Computed values

Mg3ZnTe4 (space group P-43m), Mg vacancy / r2SCAN+rVV10 with HSE06 band edges (remark: further charges may be stable) / spectral width of the emission at room temperature (e⁻ capture, initial q = -1): 0.35 eV
monoclinic Li₃BO₃ (trilithium borate) (space group #14), Zn at the Li position (Zn_Li), site 4e at 0.22 0.02 0.89 / r2SCAN with HSE06 band edges / PL FWHM (300 K, hole capture, initial charge -1): 0.87 eV